[LDA+U] VK2Cl3F(010) (#71), slab thickness = 9.8 Å (remark: not the ground state): electron affinity = 2.0 eV
[DFT (PBEsol)] Pb4SSe2Te(11-20) (#160), slab thickness = 6.5 Å: electron affinity = 4.0 eV
[TASK] SrAgBi (P4/nmm), (001) surface, 7.5 Å film: electron affinity = 1.4 eV
[HISS] HgPb5Te6(010) (#12), slab thickness = 13.5 Å: electron affinity = 3.6 eV
[HSE06 hybrid DFT] Li2FrAs(010) (#59), slab thickness = 7.0 Å: electron affinity = 1.9 eV
[TASK] InAuTe2 (#49), atomically thin sheet, 4L: electron affinity = 4.0 eV
[DFT (PBEsol)] yttrium disulfide(010) (#12), slab thickness = 4.3 Å: electron affinity = 3.4 eV
[r2SCAN meta-GGA] ZnCdSe2(100) (#31), slab thickness = 8.2 Å: electron affinity = 3.9 eV
[r2SCAN meta-GGA] AlCs6Sb3(010) (#11), slab thickness = 6.4 Å: electron affinity = 1.2 eV
[DFT-LDA] In2Cd2O5(11-20) (#160), slab thickness = 7.1 Å: electron affinity = 5.5 eV
[DFT (PBEsol)] SnZnCu2SeTe3(010) (#8), slab thickness = 12.7 Å: electron affinity = 4.4 eV
[HISS] VCa3N3(001) (#63), slab thickness = 10.0 Å: electron affinity = 2.0 eV
[r2SCAN meta-GGA] alpha-gadolinium(III) sulfide(001), slab thickness = 15.1 Å: electron affinity = 3.5 eV
[r2SCAN meta-GGA] InK3Br4(100) (#139), slab thickness = 13.1 Å: electron affinity = 1.5 eV
[TPSS] ZrHf3S8, atomically thin sheet: electron affinity = 5.2 eV
[rev-vdW-DF2] PtSn2S4Se2, neutral S vacancy (VS) (site 2 of 4) in a sheet, 27-atom supercell (remark: doubtful): electron affinity = 5.0 eV
[HSE06 hybrid DFT] Hg3Cd2S2Te3(11-20) (#160), slab thickness = 8.8 Å: electron affinity = 4.1 eV
[BEEF-vdW] Hf2N2O (P21/m), (010) surface, 3.4 Å film: electron affinity = 2.9 eV
[DFT (PBEsol)] AlGeO3(10-10) (#162), slab thickness = 12.6 Å: electron affinity = 3.6 eV
[HSE06 hybrid DFT] NbTa2O6(101) (#136), slab thickness = 8.6 Å: electron affinity = 4.5 eV
[r2SCAN meta-GGA] TaYN2O(100) (#62), slab thickness = 11.4 Å: electron affinity = 3.2 eV
[mBEEF] ZnWN2 (P63/mmc), (11-20) surface, 7.2 Å film: electron affinity = 3.7 eV
[rev-vdW-DF2] PtSSe (#164), atomically thin sheet, 2L (remark: doubtful): electron affinity = 5.5 eV
[DFT (PBEsol)] magnesium dicarbide(100) (#136), slab thickness = 11.8 Å: electron affinity = 4.3 eV
[SCAN+rVV10] RaO (Fm-3m), (110) surface, 10.0 Å film: electron affinity = 1.3 eV
[DFT (PBEsol)] CdSr2TeO6(010) (#12), slab thickness = 5.7 Å: electron affinity = 4.5 eV
[HSEsol] InCdSbSe(11-20) (#160), slab thickness = 9.0 Å: electron affinity = 3.8 eV
[HISS] ZrHf4S4Se6, atomically thin sheet: electron affinity = 4.9 eV
[r2SCAN meta-GGA] ZnAcAsO(101) (#129), slab thickness = 11.3 Å: electron affinity = 1.5 eV
[DFT-LDA] MnYCsBr6(11-20) (#149), slab thickness = 7.0 Å: electron affinity = 4.3 eV
[r2SCAN meta-GGA] In3Al2AsSb4 (I-4m2), (100) surface, 8.9 Å film: electron affinity = 4.0 eV
[HISS] PbMg2S3(11-20) (#164), slab thickness = 9.5 Å: electron affinity = 3.4 eV